Calculated properties

Rh3In (space group I4/mmm, #139), (100) face, 7.9 Å film by r2SCAN meta-GGA -> mean density of states in a window of roughly ±0.2 eV centred on EF 1.165 states/eV per atom
SrIn2Bi (space group Pmmn, #59), (100) face, 4.9 Å film by DFT (PBEsol) -> mean density of states in a window of roughly ±0.2 eV centred on EF 0.420 states/eV per atom
germanium monosulfide (GeS) (space group Amm2, #38), neutral H_i, 24-atom cell by r2SCAN-L -> mean density of states in a window of roughly ±0.4 eV centred on EF 0.150 states/eV per atom
Sc3GeS2 (space group Immm, #71), (001) face, 16.7 Å film by r2SCAN meta-GGA -> ⟨dNN⟩ 2.622 Å, slab thickness between the outermost nuclei 15.15 Å, min. internuclear distance 2.549 Å
Hf2Pt9Zn (space group P4/mmm, #123), Ti_Hf, 1 in 8 by PET-MAD-S 1.6 (machine-learned potential) -> substitution energy 0.9 eV
ordered Sc0.4In0.6N (space group R3m, #160), (11-20) face, 5.2 Å film by optPBE-vdW -> electron affinity χ 4.0 eV
In6GaP4As3 (space group P1, #1), neutral In_P (site 3 of 4), 28-atom cell by r2SCAN+D3(BJ)-ATM (remark: doubtful) -> net spin magnetic moment per cell 0.142 Bohr magnetons, max. atomic spin moment ms 0.021 Bohr magnetons
SrGeN2 (space group I-42d, #122) by DFT (PBEsol) -> volume 14 Å³ per atom
Cs3CoH6 (space group Fm-3m) by HSE06 hybrid DFT -> calculated energy gap 4.1 eV
Hf3TaRh2 (space group P4/mmm, #123), (110) face, 4.6 Å film by HSE06 hybrid DFT -> calculated energy gap 0.0 eV
Au5In (space group R32, #155), Sn_In, 1 in 4 by DFT (PBEsol) (remark: doubtful) -> mean density of states in a window of roughly ±0.4 eV centred on EF 0.344 states/eV per atom
Ba8Pd4TeS3 (space group C2/m) by PET-OMAD-S+D3(BJ) (machine-learned potential) -> bulk modulus K 39 GPa